Simulation summary

When NbPd in P4/mmm is calculated with DFT (r2SCAN) (remark: doubtful: two programs disagree under PBEsol), the optical reflectance for 589 nm light is 69.31 %, the index of refraction at 589 nm is 2.185, the imaginary part of the refractive index at 589 nm is 4.281, the index of refraction at 193 nm is 1.440 and the imaginary part of the refractive index at 193 nm is 2.461.

We ran DFT (PBEsol) on ordered In0.5Al0.5Te in #140 (initial symmetry C2/c) and found that its optical reflectance for 589 nm light is 48.19 %, its index of refraction at 589 nm is 5.171, its imaginary part of the refractive index at 589 nm is 1.355, its index of refraction at 193 nm is 1.030 and its imaginary part of the refractive index at 193 nm is 2.371.

We ran MS-PBEl on zincblende mercury monoxide and found that its optical reflectance for 589 nm light is 21.98 %, its index of refraction at 589 nm is 2.338, its imaginary part of the refractive index at 589 nm is 0.919, its index of refraction at 193 nm is 1.893 and its imaginary part of the refractive index at 193 nm is 0.381. Experimentally, HgO (phase not stated) has a refractive index of 2.37 (at 589 nm, lower of two listed values).

When In3PAsSb in Pm (-1.2% uniaxial strain along [100]) is calculated with DFT (PBEsol), the optical reflectance for 589 nm light is 40.56 %, the index of refraction at 589 nm is 3.890, the index of refraction at 193 nm is 0.869 and the imaginary part of the refractive index at 193 nm is 2.230.

We ran DFT (r2SCAN) on Rh5GaAs in #123 and found that its optical reflectance for 589 nm light is 63.44 %, its index of refraction at 589 nm is 3.201 and its imaginary part of the refractive index at 193 nm is 1.603.

We ran DFT (PBEsol) on TaCo4Ti5 in #123 and found that its optical reflectance for 589 nm light is 54.01 %, its index of refraction at 589 nm is 3.864, its imaginary part of the refractive index at 589 nm is 3.154, its index of refraction at 193 nm is 0.736 and its imaginary part of the refractive index at 193 nm is 2.304.

We ran DFT (PBEsol) on NiV2Si2 in #127 and found that its optical reflectance for 589 nm light is 50.87 %, its index of refraction at 589 nm is 3.170, its index of refraction at 193 nm is 2.393 and its imaginary part of the refractive index at 193 nm is 2.070.

We ran WC on Ag3LaAs2 in #164 and found that its optical reflectance for 589 nm light is 52.83 %, its index of refraction at 589 nm is 3.628, its imaginary part of the refractive index at 589 nm is 3.058, its index of refraction at 193 nm is 1.460 and its imaginary part of the refractive index at 193 nm is 2.021.

We ran r2SCAN+D3(BJ) on ordered Ta2Se0.25S0.75 in #107 (at 12 GPa) (remark: doubtful: the k-mesh, or the interpolation on it, may be too coarse) and found that its optical reflectance for 589 nm light is 53.99 %, its index of refraction at 589 nm is 3.150 and its imaginary part of the refractive index at 589 nm is 3.188.

When IrAlO4 in #109 (at 5 GPa) is calculated with DFT (r2SCAN), the optical reflectance for 589 nm light is 27.11 %, the index of refraction at 589 nm is 2.272, the imaginary part of the refractive index at 589 nm is 1.328, the index of refraction at 193 nm is 2.341 and the imaginary part of the refractive index at 193 nm is 0.892.

We ran DFT (r2SCAN) on PdPtCu2O4 in #10 (-3% [001] uniaxial strain, lateral dimensions fixed) and found that its optical reflectance for 589 nm light is 68.21 %, its index of refraction at 589 nm is 1.215, its imaginary part of the refractive index at 589 nm is 3.222, its index of refraction at 193 nm is 1.076 and its imaginary part of the refractive index at 193 nm is 1.127.

We ran rev-vdW-DF2 on stannic sulfide in #194 and found that its optical reflectance for 589 nm light is 32.04 %, its index of refraction at 589 nm is 3.016, its imaginary part of the refractive index at 589 nm is 1.274, its index of refraction at 193 nm is 1.413 and its imaginary part of the refractive index at 193 nm is 2.805. As measured, SnS2 (P-3m1) has a refractive index of 2.85 (in the basal plane).

We ran DFT (r2SCAN) on Pt5NiAu4 in #123 and found that its optical reflectance for 589 nm light is 68.76 %, its index of refraction at 193 nm is 1.572 and its imaginary part of the refractive index at 193 nm is 1.464.

We ran mTASK on Au9ZnGa2 in #123 and found that its optical reflectance for 589 nm light is 71.16 %, its index of refraction at 589 nm is 1.345, its imaginary part of the refractive index at 589 nm is 3.628, its index of refraction at 193 nm is 1.514 and its imaginary part of the refractive index at 193 nm is 1.591.

When Sr3TiFe2O9 in #123 (uniaxially strained by +1.6% along [110]) is calculated with DFT (r2SCAN) (remark: doubtful: two programs disagree under PBEsol), the optical reflectance for 589 nm light is 34.91 % and the imaginary part of the refractive index at 589 nm is 1.679.

When Al2NbB4 in #71 is calculated with DFT (PBEsol), the optical reflectance for 589 nm light is 48.62 %, the index of refraction at 589 nm is 3.160, the imaginary part of the refractive index at 589 nm is 2.701, the index of refraction at 193 nm is 2.120 and the imaginary part of the refractive index at 193 nm is 2.865.

When Hf3Nb3Ge2Si in #189 (in the unit cell of Ti3Nb3Ge2Si) is calculated with DFT (PBEsol), the optical reflectance for 589 nm light is 56.23 %, the index of refraction at 589 nm is 3.748, the imaginary part of the refractive index at 589 nm is 3.422, the index of refraction at 193 nm is 1.457 and the imaginary part of the refractive index at 193 nm is 2.001.

When Ti2Si2MoC5 in P3m1 is calculated with DFT (PBEsol), the optical reflectance for 589 nm light is 38.22 %, the index of refraction at 589 nm is 3.679, the imaginary part of the refractive index at 589 nm is 1.389, the index of refraction at 193 nm is 1.961 and the imaginary part of the refractive index at 193 nm is 2.089.

When A7 P in R-3m is calculated with PBEsol+D3(BJ), the optical reflectance for 589 nm light is 77.40 %, the index of refraction at 589 nm is 2.161, the imaginary part of the refractive index at 589 nm is 5.316, the index of refraction at 193 nm is 1.313 and the imaginary part of the refractive index at 193 nm is 3.471. As measured, P (cubic) has a refractive index of 2.12 (at 589 nm).

We ran DFT (PBEsol) on GeSi5C5Sn in #25 and found that its optical reflectance for 589 nm light is 21.27 %, its index of refraction at 589 nm is 2.642, its imaginary part of the refractive index at 589 nm is 0.397, its index of refraction at 193 nm is 2.434 and its imaginary part of the refractive index at 193 nm is 2.501.

We ran MS2 on Ca2VO4 in #122 (non-spin-polarized) and found that its optical reflectance for 589 nm light is 10.40 %, its index of refraction at 589 nm is 1.950, its imaginary part of the refractive index at 589 nm is 0.053, its index of refraction at 193 nm is 2.058 and its imaginary part of the refractive index at 193 nm is 0.980.

When In2AlP3 in C2/m is calculated with DFT (PBEsol), the optical reflectance for 589 nm light is 57.08 %, the index of refraction at 589 nm is 4.403, the imaginary part of the refractive index at 589 nm is 3.441, the index of refraction at 193 nm is 0.869 and the imaginary part of the refractive index at 193 nm is 2.553.

When PbGe2Si5 in #25 (at 8 GPa) is calculated with DFT (PBEsol), the optical reflectance for 589 nm light is 45.82 %, the index of refraction at 193 nm is 0.820 and the imaginary part of the refractive index at 193 nm is 2.717.

We ran DFT (r2SCAN) on YFeGa in P4/nmm (-1% biaxial strain in the (110) plane) and found that its optical reflectance for 589 nm light is 49.42 %, its index of refraction at 589 nm is 2.633, its imaginary part of the refractive index at 589 nm is 2.761, its index of refraction at 193 nm is 1.568 and its imaginary part of the refractive index at 193 nm is 1.924.